DFT results

Calculations on the (0001) face of Tl2S in P-3m1, no. 164 with r2SCAN+rVV10 yield an ionization potential of 3.73 eV. Calculations on the (110) face of SrNiO3 in C2/c, no. 15 (treated as non-magnetic) with r2SCAN+U+rVV10 yield an ionization potential of 4.84 eV. With r2SCAN+rVV10, we obtain for the (001) face of NbF4 in I4/mmm, no. 139 an ionization potential of 6.16 eV. With DFT (r2SCAN), we obtain for the (010) surface of Na2Cd3SnO6 in Fddd an ionization potential of 4.72 eV. With DFT (r2SCAN), we obtain for the (0001) face of CaZn2N2 in P-3m1, no. 164 an ionization potential of 3.88 eV. Calculations on the (11-20) face of MgBeMn2Al4Mo3O16 in P3m1, no. 156 with DFT (r2SCAN) yield an ionization potential of 4.87 eV. Calculations on the (110) face of BeSiS3 in C2221, no. 20 with r2SCAN+rVV10 yield an ionization potential of 6.50 eV. With DFT (r2SCAN), we obtain for the (102) surface of MgBe3Te4 in I-42m an ionization potential of 5.63 eV. With DFT (r2SCAN), we obtain for the (100) face of K2Ge2O3 in I213, no. 199 an ionization potential of 2.50 eV. Calculations on the (11-20) face of GaSiCN in P3m1, no. 156 with DFT (r2SCAN) yield an ionization potential of 5.50 eV. Calculations on the (110) face of chalcopyrite ZnSiAs2 with r2SCAN+rVV10 yield an ionization potential of 5.38 eV. With r2SCAN+rVV10, we obtain for the (110) face of TlCdAsSe3 in Pmn21, no. 31 an ionization potential of 5.52 eV. Calculations on the (010) face of Cs2LiTaO4 in Cmc21, no. 36 with DFT (r2SCAN) yield an ionization potential of 4.26 eV. Calculations on the (01-12) face of Lu2O3 in R-3c, no. 167 with DFT (r2SCAN) yield an ionization potential of 4.89 eV. Calculations on the (110) face of (SF3)(BF4) in I222, no. 23 with r2SCAN+rVV10 yield an ionization potential of 9.40 eV. With DFT (r2SCAN), we obtain for the (100) face of PbIn2S4 in Pnma, no. 62 an ionization potential of 6.39 eV. With DFT (r2SCAN), we obtain for the (100) face of Li2Si3O7 in Cmc21, no. 36 an ionization potential of 6.59 eV. Calculations on the (100) face of Fe2CoAs2P4 in Pbca, no. 61 (treated as non-magnetic) with DFT (r2SCAN) yield an ionization potential of 5.02 eV. Calculations on the (103) face of BaBe2As2 in I4/mmm, no. 139 with r2SCAN+rVV10 yield an ionization potential of 3.84 eV. With r2SCAN+rVV10, we obtain for the (001) face of Cs2HgZn2SnTe6 in C2/c, no. 15 an ionization potential of 4.31 eV. With DFT (r2SCAN), we obtain for the (010) face of Ba2Sc2O5 in Pbam, no. 55 an ionization potential of 4.56 eV. Calculations on the (100) face of AgInS2 in Fd-3m, no. 227 with DFT (r2SCAN) yield an ionization potential of 5.30 eV. Calculations on the (010) face of Rb2BrCl5 in P21/m, no. 11 with r2SCAN+rVV10 yield an ionization potential of 6.66 eV. With r2SCAN+rVV10, we obtain for the (0001) face of MoN2H2 in P63/mmc, no. 194 an ionization potential of 3.14 eV.